{"compound": "La on Hf's site in a stack of amorphous HfO2 between TiN(001) electrodes", "system": "5.4 Å from the electrode's outer plane at interface 1, in the amorphous HfO2, at a site bonded to 6 O, 8.6×10¹³ per cm²", "method": "r²SCAN", "remark": "one site in one model; not checked against measurements", "formation energy at the electrode Fermi level, referenced to dhcp La and hcp Hf [eV]": 0.65}